Computed values

MACE-MPA-0 (machine-learned potential) predicts that tetragonal intermetallic Mn2NiMg3 (space group P4/mmm, no. 123) has a volume of 16.3 Å³/atom. vdW-DF2 predicts that ZrNi2Cu3 (space group P6/mmm) (remark: doubtful: the average over energy may be far from the value at the Fermi level itself, and can even change the other way) has a density of states within about 0.2 eV of the Fermi level of 0.647 states/eV per atom.